1. NiCl₂ on Ni/Si-terminated NiSi(111): rev-vdW-DF2 (remark: this method missed its lab check) E_ads (negative if bound) -4.15 eV, E_form (ref. Ni(s), HCl(g), H₂(g)) -2.72 eV
2. InCl₃ adsorbate on the (0001) surface of α-quartz SiO₂ with a geminal silanol coverage of 9.7 per nm², molecular adsorbate, areal density 0.70 nm⁻²: r²SCAN+rVV10 (remark: this method missed its lab check; counts from the monomer, though the vapour can be largely dimers) adsorption energy E_ads (negative = exothermic) -1.30 eV
3. Pt(MeCp)Me3 adsorbed on hydroxylated monoclinic HfO2(-111), with 2.3 terminal OH, 2.3 bridging OH and 2.3 H2O per nm², molecular adsorbate, areal density 0.76 nm⁻²: HSE06-D3//r²SCAN+rVV10 (remark: not checked against measurements) adsorption energy E_ads (negative = exothermic) -0.93 eV
4. adsorption system of H₂Se on hydroxylated TiO₂(001) (anatase), 4.7 terminal OH nm^-2, molecular adsorbate, areal density 0.78 nm⁻²: RPBE-D3//r²SCAN+rVV10 (remark: not checked against measurements; the real surface's reconstruction is left out) adsorption energy E_ads (negative = exothermic) -0.42 eV
5. Al(CH₃CH(CH₂)CH₃)2Cl adsorbed on the Al-terminated Al₃Ti(110) surface: rev-vdW-DF2 (remark: this method missed its lab check; some starts fell apart, so it may be short-lived) E_ads (negative if bound) -1.46 eV, E_form using solid Al and CH₄, HCl and H₂ gases as references 2.54 eV
6. imidazole adsorbed on Si(100)-(2×1), with one H on each dimer atom, molecular adsorbate, areal density 0.85 nm⁻²: r²SCAN+rVV10 (remark: not checked against measurements) adsorption energy E_ads (negative = exothermic) -0.30 eV
7. H2O adsorbed on bare Ru(0001), coverage 0.99 per nm², intact: rev-vdW-DF2 (remark: the same calculation in r2SCAN+rVV10 missed its lab check) adsorption energy E_ads (negative = exothermic) -0.61 eV
8. MeNCH2 adsorbed on bare Cu(111), molecular adsorbate, areal density 1.14 nm⁻²: rev-vdW-DF2 (remark: the same calculation in r2SCAN+rVV10 missed its lab check) adsorption energy E_ads (negative = exothermic) -0.78 eV